We ran PET-MAD-S 1.6 (machine-learned potential) on MgZnO2 (magnesium zinc oxide) (P-4m2) and found that its cell volume per atom is 12 Å³/atom.
We ran r2SCAN on a S-for-N substitution in Hf3ZrC2N2 (I4/mmm) (1-in-8 replacement) (remark: doubtful: two programs disagree under PBEsol) and found that its substitution energy is 2.3 eV.